Computed values

Within r²SCAN+rVV10, NiScSi in P6̄2m, hexagonal (same cell size and shape as ScNiAl) is found to have a DOS near EF (about ±0.2 eV) of 0.350 states/eV per atom.

L12 PdCu3 in Pm-3m (at 3 GPa) was studied in r²SCAN-L, where its DOS near EF (about ±0.2 eV) equals 0.378 states/eV per atom and its avg. Fermi velocity vF equals 7.014 10⁵ m/s.

In₂AuPd in P3̄m1, trigonal ((0001) plane strained biaxially by -1.5%) was studied in PBEsol, where its min. optical phonon freq. at Γ (imag. as negative) equals 98.86 cm⁻¹.

Within MACE-MPA-0 (machine-learned potential), YOsH6 in R-3m (remark: doubtful: it relaxed to a cell whose proportions differ from the given one's by over 8%; without LO-TO splitting) is found to have a highest-frequency Γ mode without LO–TO splitting of 2012 cm⁻¹.